Computed values

With r2SCAN ΔSCF on r2SCAN+rVV10 geometries, we obtain for a surface Hf atom (bonded to 3 O and 4 F, and to F of the adsorbate; 2.2 Å below the adsorbate-free surface's top heavy atom) beside intact adsorbed SiF4 on monoclinic HfO2(-111) fluorinated to 18.3 F atoms/nm² (θ = 0.76 nm⁻²) (remark: its lab check passed, but had no case like this; the surface is metastable, as it has a lower form; its calibration, in a metal, may not carry over; less sure for a transition metal in a compound) a binding energy E_b of the hafnium 4f7/2 level with respect to the vacuum level of the surface without adsorbates (calibrated to one measured line) of 24.91 eV.